Computed values

With LDA, we obtain for Li2GeMoO6 (R-3) (at 8 GPa) a conduction-band effective mass of 1.46 m0. In the lab, WO3 (monoclinic, P21/c) shows a density of 7.2 g/cm³. With r2SCAN, we obtain for tungsten trioxide (WO3) (P-42_1m) a unit cell dimension a of 7.563 Å, a unit-cell parameter c of 3.900 Å and a density of 6.902 g/cm³. Calculations on ordered GaP0.8Sb0.2 (Imm2) with HSE06@PBE yield a calculated minimum vertical band gap of 1.248 eV. Calculations on W3TaSe6Te2 (P-6m2) with PBEsol (remark: doubtful: it includes the strain energy of another functional's geometry) yield an E_form of -0.51 eV per atom. With vdW-DF-cx, we obtain for PbZnTe2 (R-3m) an E_form of -0.26 eV per atom. With r²SCAN+D3(BJ), we obtain for ordered TaWSe3.5Te0.5 (P1) (+1.6% uniaxial strain parallel to [001]) an average volume per atom of 22.1 Å3/atom. Calculations on a sheet of Bi2Te2Se (+2% biaxial strain in its plane) with PBE (remark: doubtful) yield an electron affinity χ of 5.15 eV. With PBE, we obtain for Li2GeTeO6 (R3) a harmonic mean of the directional hole effective masses of 2.143 m0. With HSE06, we obtain for ordered SnS0.5Se0.5 (Pmn2_1) ((010) in-plane biaxial strain of +3%) a calculated band-gap energy of 1.41 eV. With MACE-MPA-0 (machine-learned potential), we obtain for ordered Sn0.5Ge0.25Si0.25O2 (P2/m) ((001) in-plane biaxial strain of +1.5%) a strain energy per atom of 4.660 meV/atom and an average in-plane normal stress (+ tensile, − compressive) of 4.598 GPa. With EAM (force field), we obtain for Fe4Co3Pd (P4/mmm) (33% unlike-species pairs, P4/mmm ordering) an average volume per atom of 11.8 Å3/atom. Calculations on bismuth manganite (BiMnO3) (P4mm) (at 6 GPa) with PBEsol yield an average volume per atom of 11.4 Å3/atom. Calculations on ordered Ge0.25Si0.75O2 (C2) ((001) in-plane biaxial strain of +0.8%) with rigid-ion Morse (force field) yield a strain energy per atom of 0.220 meV/atom and an average in-plane normal stress (+ tensile, − compressive) of 0.288 GPa. With r2SCAN, we obtain for Ti2VWSi8 (C222) an average volume per atom of 13.4 Å3/atom. Measurements on AgBr (Fm-3m) find a hole mass of 0.79 m_e (single crystal, polaron mass; one of two values from band anisotropy, cyclotron resonance). Calculations on rock-salt silver bromide (Fm-3m) with revPBE+D3(BJ) yield a harmonic mean of the directional hole effective masses of 0.540 m0. Calculations on Ga2AlPAs2 (Cm) (under biaxial strain of +2% in the (001) plane, other dimensions fixed) with PBEsol yield a calculated band-gap energy of 0.93 eV.